Compound  System  Method  Remark  Initial-state ΔBE(O 1s) vs. the O mean in the defect-free film [eV]  Initial-state contribution to the O 1s binding energy shift, referenced to the same atom with no defect present [eV]
amorphous form of InGaZnO4  O atom (bonded to 1 In, 1 Ga and 2 Zn; 3.98 Å from the defect) at an O vacancy holding one H (charge +1; as H on metal; the missing O was bonded to 1 In, 2 Ga and 1 Zn; nearest metals Zn at 2.0 Å, Ga at 2.2 Å, In at 2.3 Å, Zn at 3.3 Å and Ga at 3.4 Å)  DFT (r2SCAN)  not checked against measurements; a learned potential made the glass; includes a lasting rearrangement of the glass; without the cell's charged background, about 0.2 eV higher per unit of positive charge; with the core hole its sign may differ  0.57  0.31
amorphous In-Ga-Zn oxide (In:Ga:Zn = 1:3:6)  O atom (bonded to 2 Ga and 2 Zn; 2.79 Å from the defect) at interstitial H (charge +1; as a hydroxyl; nearest metals Ga at 2.3 Å, Zn at 2.5 Å, In at 2.6 Å, In at 2.9 Å and Ga at 2.9 Å)  DFT (r2SCAN)  not checked against measurements; a learned potential made the glass; without the cell's charged background, about 0.2 eV higher per unit of positive charge; with the core hole its sign may differ  -0.50  0.02
amorphous phase of In-Ga-Zn-O with 2:1:1 cation stoichiometry  O atom (bonded to 3 In and 1 Ga; 3.41 Å from the defect) at an O vacancy (charge +2; the missing O was bonded to 3 In and 1 Zn; nearest metals In at 2.2 Å, In at 2.2 Å, In at 2.4 Å, Zn at 2.9 Å and In at 3.6 Å)  DFT (r2SCAN)  not checked against measurements; a learned potential made the glass; includes a lasting rearrangement of the glass; without the cell's charged background, about 0.2 eV higher per unit of positive charge; with the core hole its sign may differ  0.50  0.28
amorphous phase of In-Ga-Zn-O with 5:1:3 cation stoichiometry  O atom (bonded to 1 In, 1 Ga and 1 Zn; to 2 In, 1 Ga and 1 Zn without the defect; 1.54 Å from the defect) at interstitial H (charge -1; as a hydroxyl; nearest metals Ga at 2.4 Å, Ga at 2.6 Å, Zn at 2.6 Å, In at 2.7 Å and In at 2.8 Å)  DFT (r2SCAN)  not checked against measurements; a learned potential made the glass; it may ionize in a larger cell; metals trap two of the electrons, and in HSE06 such forms are almost never as stable as charge +1; includes a lasting rearrangement of the glass; without the cell's charged background, about 0.2 eV higher per unit of positive charge; with the core hole its sign may differ  0.03  -0.24
amorphous In-Zn oxide (In:Zn = 1:1)  O atom (bonded to 1 In and 2 Zn; 3.90 Å from the defect) at interstitial H (charge +1; as a hydroxyl; nearest metals In at 2.5 Å, In at 2.7 Å, In at 2.7 Å, Zn at 2.8 Å and Zn at 2.9 Å)  DFT (r2SCAN)  not checked against measurements; a learned potential made the glass; includes a lasting rearrangement of the glass; without the cell's charged background, about 0.2 eV higher per unit of positive charge; with the core hole its sign may differ  -0.40  0.51